First-principles data

When a surface In atom (bonded to 5 O, and to N of the adsorbate; 1.5 Å below the adsorbate-free surface's top heavy atom) beside the adsorbed product of the step O-H* + Ta(NMe2)5 → O-Ta(NMe2)4* + HNMe2 on hydroxylated bixbyite In2O3(111), with 3.4 bridging OH per nm² (coverage 0.56 per nm²) is calculated with HSE06 ΔSCF on r²SCAN+rVV10 geometries (remark: its lab check passed, but had no case like this; the product may have lower forms), the indium 3d5/2 core-electron binding energy shift (ΔCEBE) from the same level in the substrate is 0.15 eV.